We ran r2SCAN+rVV10 on the reaction P-O + HBr → P-Br + H-O of one molecule with one P-O bond in PSG with a 1:8 P:Si atomic ratio (modeled as Si32P4O74) (single representative site, bond length 1.56 Å, bond angle 127° at the leaving O, nearest neighbors 4 O for the attacked P and 1 P and 1 Si for the leaving O) (remark: not checked against measurements; the glass is a bond-switching model) and found that its reactant complex energy with respect to the isolated molecule and the empty glass is -0.22 eV. When the reaction Ge-O + HCl → Ge-Cl + H-O of one molecule with one Ge-O bond in GeO2 in non-crystalline form (for one representative 1.74 Å Ge–O bond, attacked Ge coordinated by 4 O, leaving O by 2 Ge, Ge–O–Ge angle 127°) is calculated with r2SCAN+rVV10 (remark: not checked against measurements; a learned potential made the glass), the reactant complex energy with respect to the isolated molecule and the empty glass is -0.41 eV. We ran PBE0-D3(BJ) on r2SCAN+rVV10 geometries on the reaction Al-N + H2S → Al-SH + H-N of one molecule with one Al-N bond in AlN in non-crystalline form (at one 1.81 Å bond picked for a low transition state and for a low product, with the attacked Al bonded to 4 N, and the leaving N to 4 Al at angles of 86°, 109° and 126° to the bond) (remark: not checked against measurements; a learned potential made the glass; other bonds change too; the search is unsure in glasses with a metal) and found that its reactant complex energy with respect to the isolated molecule and the empty glass is 0.78 eV. When the reaction Si-CH3 + H2S → Si-SH + CH4 of one molecule with one Si-CH3 bond in porous organosilica glass (SiCOH) with Me/Si = 2/3 (simulation cell: Si27C18O45H54) (scissile bond of 1.84 Å chosen to give a low-energy transition structure, attacked Si center bearing 3 O and 1 C, departing C bearing 3 H and 1 Si, angled 111°, 111° and 111° from that bond) is calculated with r2SCAN on r2SCAN+rVV10 geometries (remark: not checked against measurements; the glass is a bond-switching model), the reactant complex energy with respect to the isolated molecule and the empty glass is -0.21 eV. We ran r2SCAN on r2SCAN+rVV10 geometries on the reaction Si-Si + H2 → Si-H + H-Si of one molecule with one Si-Si bond in amorphous SiOₓ with x = 1.75 (modelled as Si40O70) (at one 2.37 Å bond picked for a low transition state and for a low product, with the attacked Si bonded to 3 O and 1 Si, and the leaving Si to 3 O and 1 Si at angles of 107°, 110° and 112° to the bond) (remark: not checked against measurements; the glass is a bond-switching model) and found that its reactant complex energy with respect to the isolated molecule and the empty glass is -0.02 eV. We ran r2SCAN+rVV10 on the reaction As-Se + HF → As-F + H-Se of one molecule with one As-Se bond in As2Se3 in non-crystalline form (for one representative 2.4 Å As–Se bond, attacked As coordinated by 3 Se, leaving Se by 2 As, As–Se–As angle 100°) (remark: not checked against measurements; a learned potential made the glass) and found that its reactant complex energy with respect to the isolated molecule and the empty glass is -0.40 eV. We ran PBE0-D3(BJ) on r2SCAN+rVV10 geometries on the reaction Ta-N + H2 → Ta-H + H-N of one molecule with one Ta-N bond in Ta3N5 in non-crystalline form (single site chosen for a low-energy TS and product: bond length 2.2 Å, Ta under attack bound to 6 N, departing N bound to 3 Ta with angles of 94° and 172° to that bond) (remark: not checked against measurements; a learned potential made the glass; the search is unsure in glasses with a metal) and found that its reactant complex energy with respect to the isolated molecule and the empty glass is 0.26 eV. When the reaction Si-H + NH3 → Si-NH2 + H2 of one molecule with one Si-H bond in Si52N56H16 supercell representing Si-rich amorphous SiN:H with 13 at% H (at one 1.48 Å bond picked as typical, with the attacked Si bonded to H at 1.48, N at 1.75, N at 1.77 and Si at 2.41 Å, and the leaving H to 1 Si) is calculated with rev-vdW-DF2 on r2SCAN+rVV10 geometries (remark: not checked against measurements; the glass is a bond-switching model; other bonds change too), the reactant complex energy with respect to the isolated molecule and the empty glass is -0.51 eV. When the reaction Si-O + HBr → Si-Br + H-O of one molecule with one Si-O bond in amorphous Si4O5N2 (at one 1.64 Å bond picked as typical, with the attacked Si bonded to 3 O and 1 N, and the leaving O to 2 Si at an angle of 117° to the bond) is calculated with PBE0-D3(BJ) on r2SCAN+rVV10 geometries (remark: not checked against measurements; a learned potential made the glass), the reactant complex energy with respect to the isolated molecule and the empty glass is 1.27 eV. When the reaction Si-H + NH3 → Si-NH2 + H2 of one molecule with one Si-H bond in a-Si:H (10% H, H12Si108 cell) (at one representative 1.5 Å bond, attacked Si with bond lengths Si–H 1.50 Å and Si–Si 2.33, 2.35 and 2.48 Å, leaving H bonded to 1 Si) is calculated with r2SCAN on r2SCAN+rVV10 geometries (remark: not checked against measurements; a learned potential made the glass; other bonds change too; some cells of the glass have a lower form; the molecule is no longer intact at the start), the reactant complex energy with respect to the isolated molecule and the empty glass is 0.88 eV. We ran PBE0-D3(BJ) on r2SCAN+rVV10 geometries on the reaction Si-CH3 + H2S → Si-SH + CH4 of one molecule with one Si-CH3 bond in amorphous SiC:H dielectric whose H atomic fraction is 42% (represented by Si40C44H60) (one representative site: d(Si–C) = 1.88 Å, attacked Si neighbors 4 C, leaving C neighbors 3 H + 1 Si, ∠Si–C–X = 106°, 108°, 120° from this bond) (remark: not checked against measurements; the glass is a bond-switching model) and found that its reactant complex energy with respect to the isolated molecule and the empty glass is 0.27 eV. When the reaction Nb-O + NH3 → Nb-NH2 + H-O of one molecule with one Nb-O bond in Nb2O5 in non-crystalline form (local geometry of one bond selected for a low transition state: length 3.39 Å, Nb–O–Nb angles involving it 113° and 134°, 5 O nearest neighbours at the attacked Nb, 2 Nb at the leaving O) is calculated with PBE0-D3(BJ) on r2SCAN+rVV10 geometries (remark: not checked against measurements; a learned potential made the glass; other bonds change too; the search is unsure in glasses with a metal; counted from a lower form of the glass), the reactant complex energy with respect to the isolated molecule and the empty glass is -1.01 eV.